DFT results

formula; symmetry; case; measured; method; calculated lowest direct band-gap energy E_dir [eV]
wurtzite CdS(101̄0) surface; P6₃mc, hexagonal; 10.7 Å thick; bulk CdS (P63mc): band gap 2.4 eV (bulk); PBE0@PBE; 3.076